We ran DFT (r2SCAN) on an O atom (neighbours Ga at 1.86 Å (which has 4 O), Zn at 2.00 Å (3 O), Zn at 2.06 Å (4 O), In at 2.32 Å (6 O)) in a-InGaZnO4 (low density, 4.75 g/cc) (quenched structure 8, no defects) (remark: not checked against measurements; a learned potential made the glass) and found that its initial-state O 1s core-level binding energy shift relative to the O average in the defect-free film is -0.14 eV.